Simulation summary

Ca2Cu2Ga (#71) by HSE06 -> density of states within about 0.2 eV of the Fermi level 0.348 states/eV per atom
YAuCuSi2, (100) film, about 10 Å thick, with Cd for the outermost Au by r2SCAN -> density of states within about 0.2 eV of the Fermi level 0.423 states/eV per atom
CuAl4 (I4/mmm), (110) surface, 4.0 Å film by LDA (remark: doubtful) -> density of states within about 0.2 eV of the Fermi level 0.533 states/eV per atom
NbTe3 (#63), freestanding sheet, 1 layer by rev-vdW-DF2 -> density of states within about 0.2 eV of the Fermi level 0.541 states/eV per atom